First-principles data

compound, symmetry, case, method, result
CsCoO2, C2/c, -, r2SCAN+U+rVV10, mass density 4.72 g/cm³; energy relative to the most stable decomposition products 104 meV/atom
RbVS2, C2/c, -, HSE06, theoretical E_gap 1.6 eV
CoCrF6, P21/c, transition: Néel, r2SCAN+U fit to orders, Weiss temperature θ from a fit to spin-configuration energies -364 K; magnon bandwidth W from a fit to the energies of magnetic configurations 62 meV; spin-wave speed c from a spin model fitted to the energies of magnetic orderings 11.7 km/s
Ca5AuBi3, P63/mcm, -, r²SCAN, V/N 30 Å3/atom
Cu3TaTe2Se2, Cmm2, -, r2SCAN+rVV10, V/N 24 Å3/atom
FeO, P321, -, r2SCAN+U, total magnetic moment per atom 0.0 μB per atom
ErIr2Si, I41/amd, no spin, PBE, mass density 13.47 g/cm³; D(E_F) 0.38 per eV per atom
KRuO3, Pm-3m, -, r2SCAN+rVV10, V/N 12 Å3/atom
Sr2CoO4, I4/mmm, -, PBEsol, theoretical E_gap 0.0 eV
Cs6V2Br5F7, P4/mmm, -, r2SCAN+U, mass density 4.45 g/cm³; energy relative to the most stable decomposition products 36 meV/atom
PbTiBr6, R-3, -, r2SCAN+rVV10, mass density 5.05 g/cm³; crystal binding energy relative to isolated atoms 3.29 eV/atom
MgOH3F3, R3c, -, PBE, V/N 8 Å3/atom